{"compound": "monoclinic (P21/c) ZrO2 with Nb on 12.5% of the cation sites and N on 6.25% of the anion sites", "system": "stress-free, one quasi-random Zr28Nb4O60N4 cell", "method": "HSE06", "remark": "not checked against measurements", "mean optical permittivity": 4.89}
{"compound": "tetragonal Hf0.5Zr0.5O2 (P42/nmc) whose cation sites are 6.25% La and 6.25% Al and whose O sites are 3.12% vacant for charge compensation", "system": "0 GPa, Hf14Zr14La2Al2O62 quasirandom supercell, single configuration", "method": "HSE06", "remark": "not checked against measurements; the tetragonal cell is distorted, and is tetragonal only on average", "mean optical permittivity": 4.43}
{"compound": "tetragonal (P42/nmc) HfO2 with Si on 6.25% of the cation sites, with the dopants filling adjacent cation planes in turn, normal to the polar phase's b axis", "system": "stress-free, Hf30Si2O64 cell", "method": "r²SCAN", "remark": "not checked against measurements; the tetragonal cell is distorted, and is tetragonal only on average; the atoms moved further after the cell was relaxed, which leaves some stress", "mean optical permittivity": 4.63}
{"compound": "tetragonal P42/nmc HfO2", "system": "polar-phase (011) in-plane lattice, ε_∥ = -3%, this phase in its lowest-energy epitaxial orientation", "method": "LDA", "remark": "not checked against measurements; the tetragonal cell is distorted, and is tetragonal only on average", "mean optical permittivity": 4.91}
{"compound": "Ge-doped t-Hf0.5Zr0.5O2 (P42/nmc, 25% Ge on cation sites)", "system": "0 GPa, Hf12Zr12Ge8O64 quasirandom supercell, single configuration", "method": "LDA", "remark": "not checked against measurements; the tetragonal cell is distorted, and is tetragonal only on average; the cell is held, and may deform if free; the atoms moved further after the cell was relaxed, which leaves some stress", "mean optical permittivity": 5.16}
{"compound": "O-deficient, Sc-doped monoclinic HfO2 (P21/c), 18.8% of cation sites holding Sc and 4.69% of O sites empty for charge neutrality", "system": "0 GPa, Hf26Sc6O61 quasirandom supercell, single configuration", "method": "r2SCAN+rVV10", "remark": "not checked against measurements", "mean optical permittivity": 4.46}
{"compound": "tetragonal (P42/nmc) ZrO2 with Ce on 3.12% of the cation sites", "system": "stress-free, one quasi-random Zr31CeO64 cell", "method": "PBEsol", "remark": "not checked against measurements", "mean optical permittivity": 5.67}
{"compound": "tetragonal (P42/nmc) ZrO2 with Gd on 6.25% of the cation sites and compensating vacancies on 1.56% of the O sites", "system": "clamped to the polar phase's (001) plane at -3% biaxial strain, in its own lowest orientation, one quasi-random Zr30Gd2O63 cell", "method": "LDA", "remark": "not checked against measurements", "mean optical permittivity": 5.53}
{"compound": "polar orthorhombic (Pca21) ZrO2 with Ce on 9.38% of the cation sites", "system": "stress-free, one quasi-random Zr29Ce3O64 cell", "method": "HSE06", "remark": "not checked against measurements", "mean optical permittivity": 4.77}
{"compound": "tetragonal P42/nmc ZrO2", "system": "polar-phase (011) in-plane lattice, ε_∥ = -1%, this phase in its lowest-energy epitaxial orientation", "method": "LDA", "remark": "not checked against measurements", "mean optical permittivity": 5.57}
{"compound": "Pca2₁ Hf0.5Zr0.5O2 with 3.12% Ba on cation sites, compensated by vacancies on 1.56% of O sites", "system": "0 GPa, Zr16Hf15BaO63 quasirandom supercell, single configuration", "method": "r²SCAN", "remark": "not checked against measurements", "mean optical permittivity": 4.85}
{"compound": "O-deficient, Al-doped monoclinic Hf0.75Zr0.25O2 (P21/c), 12.5% of cation sites holding Al and 3.12% of O sites empty for charge neutrality", "system": "0 GPa, Hf21Zr7Al4O62 quasirandom supercell, single configuration", "method": "r²SCAN", "remark": "not checked against measurements", "mean optical permittivity": 4.39}
{"compound": "P42/nmc-phase HfO2 whose cation sites are 6.25% Y and whose anion sites are 3.12% F", "system": "0 GPa, Hf30Y2O62F2 quasirandom supercell, single configuration", "method": "r²SCAN", "remark": "not checked against measurements; the tetragonal cell is distorted, and is tetragonal only on average; the cell is held, and may deform if free", "mean optical permittivity": 4.60}
{"compound": "P21/c ZrO2 with 3.12% of the cations replaced by Gd and 3.12% by Nb", "system": "0 GPa, Zr30GdNbO64 quasirandom supercell, single configuration", "method": "HSE06", "remark": "not checked against measurements", "mean optical permittivity": 4.54}
{"compound": "N-doped Pca2₁ ZrO2 with N substituting on 6.25% of the anion sublattice and compensating O vacancies on 3.12% of O sites", "system": "Zr32O58N4 supercell, cell shape and volume relaxed to zero stress", "method": "r²SCAN", "remark": "not checked against measurements; the polar phase is strongly distorted; a more distorted form of the stress-free polar phase is lower", "mean optical permittivity": 5.23}
{"compound": "Y,Ta-codoped polar orthorhombic Hf0.5Zr0.5O2 (Pca2₁) with 6.25% Y and 6.25% Ta on the cation sites", "system": "0 GPa, Hf14Zr14Y2Ta2O64 quasirandom supercell, single configuration", "method": "LDA", "remark": "not checked against measurements", "mean optical permittivity": 5.34}
{"compound": "tetragonal (P42/nmc) Hf0.5Zr0.5O2 with N on 3.12% of the anion sites and compensating vacancies on 1.56% of the O sites", "system": "stress-free, one quasi-random Hf16Zr16O61N2 cell", "method": "HSE06", "remark": "not checked against measurements", "mean optical permittivity": 4.67}
{"compound": "Sc-doped tetragonal (P42/nmc) HfO2 with Sc on 6.25% of cation sites and compensating vacancies on 1.56% of O sites", "system": "in-plane lattice fixed to the polar phase's (001) plane at -3% biaxial strain, most stable orientation of this phase, one Hf30Sc2O63 special quasirandom structure", "method": "PBEsol", "remark": "not checked against measurements", "mean optical permittivity": 5.17}
{"compound": "Lu+Ta co-substituted ZrO2 with the tetragonal P42/nmc structure (cation-site fractions: 6.25% Lu, 6.25% Ta)", "system": "0 GPa, Zr28Lu2Ta2O64 quasirandom supercell, single configuration", "method": "r²SCAN", "remark": "not checked against measurements", "mean optical permittivity": 5.04}
{"compound": "Zn-doped tetragonal (P42/nmc) ZrO2 with Zn on 9.38% of cation sites and compensating vacancies on 4.69% of O sites", "system": "0 GPa, Zr29Zn3O61 quasirandom supercell, single configuration", "method": "HSE06", "remark": "not checked against measurements; the tetragonal cell is distorted, and is tetragonal only on average", "mean optical permittivity": 4.57}
{"compound": "tetragonal (P42/nmc) Hf0.5Zr0.5O2 with Si on 6.25% of the cation sites", "system": "clamped to the polar phase's (111) plane at +1% biaxial strain, in its own lowest orientation, one quasi-random Hf15Zr15Si2O64 cell", "method": "r2SCAN+rVV10", "remark": "not checked against measurements; the tetragonal cell is distorted, and is tetragonal only on average", "mean optical permittivity": 4.78}
{"compound": "6.25 cat.% Ce-doped tetragonal HfO2 (P42/nmc), dopants filling adjacent cation planes in turn normal to the polar-phase c axis", "system": "Hf30Ce2O64 supercell, cell shape and volume relaxed to zero stress", "method": "LDA", "remark": "not checked against measurements", "mean optical permittivity": 5.41}
{"compound": "Al-doped tetragonal (P42/nmc) Hf0.5Zr0.5O2 with Al on 6.25% of cation sites and compensating vacancies on 1.56% of O sites", "system": "in-plane lattice fixed to the polar phase's (001) plane at -1% biaxial strain, most stable orientation of this phase, one Hf15Zr15Al2O63 special quasirandom structure", "method": "LDA", "remark": "not checked against measurements", "mean optical permittivity": 5.25}
{"compound": "monoclinic (P21/c) ZrO2 with Nb on 6.25% of cation sites and N on 3.12% of anion sites", "system": "0 GPa, Zr30Nb2O62N2 quasirandom supercell, single configuration", "method": "LDA", "remark": "not checked against measurements", "mean optical permittivity": 5.53}
{"compound": "tetragonal (P42/nmc) Hf0.5Zr0.5O2 with Sc on 6.25% of the cation sites and compensating vacancies on 1.56% of the O sites", "system": "stress-free, one quasi-random Hf15Zr15Sc2O63 cell", "method": "HSE06", "remark": "not checked against measurements", "mean optical permittivity": 4.56}
{"compound": "polar o-ZrO2 co-doped with cation-site La (6.25%) and anion-site F (3.12%)", "system": "0 GPa, Zr30La2O62F2 quasirandom supercell, single configuration", "method": "r²SCAN", "remark": "not checked against measurements", "mean optical permittivity": 4.93}
{"compound": "m-HfO2 (space group P21/c) with substitutional La at 3.12% and Al at 3.12% of cation sites plus charge-compensating vacancies at 1.56% of O sites", "system": "0 GPa, Hf30LaAlO63 quasirandom supercell, single configuration", "method": "LDA", "remark": "not checked against measurements", "mean optical permittivity": 4.94}
{"compound": "tetragonal (P42/nmc) Hf0.75Zr0.25O2 with La on 12.5% of the cation sites and compensating vacancies on 3.12% of the O sites", "system": "stress-free, one quasi-random Hf21Zr7La4O62 cell", "method": "r2SCAN+rVV10", "remark": "not checked against measurements; the tetragonal cell is distorted, and is tetragonal only on average; nearer to cubic than to tetragonal", "mean optical permittivity": 4.78}
{"compound": "Pca2₁ HfO2 with 9.38% Zn on cation sites, compensated by vacancies on 4.69% of O sites", "system": "0 GPa, Hf29Zn3O61 quasirandom supercell, single configuration", "method": "HSE06", "remark": "not checked against measurements", "mean optical permittivity": 4.32}
{"compound": "m-ZrO2 (space group P21/c) with substitutional La at 3.12% and Gd at 3.12% of cation sites plus charge-compensating vacancies at 1.56% of O sites", "system": "0 GPa, Zr30LaGdO63 quasirandom supercell, single configuration", "method": "LDA", "remark": "not checked against measurements", "mean optical permittivity": 5.25}
{"compound": "O-deficient, Yb-doped monoclinic ZrO2 (P21/c), 18.8% of cation sites holding Yb and 4.69% of O sites empty for charge neutrality", "system": "0 GPa, Zr26Yb6O61 quasirandom supercell, single configuration", "method": "r²SCAN", "remark": "not checked against measurements; the monoclinic phase is strongly distorted", "mean optical permittivity": 4.61}